First-principles data

When an F atom (bonded to S, and to Zr of the surface) of intact adsorbed SF6 on hydroxylated ($\bar{1}$11) face of monoclinic-phase ZrO$_2$ bearing 4.5 bridging OH groups per square nanometer (surface concentration Γ = 0.75 nm⁻²) is calculated with r2SCAN on r2SCAN+rVV10 geometries (remark: less sure, as electrons probably drifted into a level that the hole pulls down), the net Bader charge of the core-ionized fluorine atom, core-hole charge included is 0.02 e and the core-hole-induced increase in the adsorbate's Bader electron count (overestimates CT) is 0.13.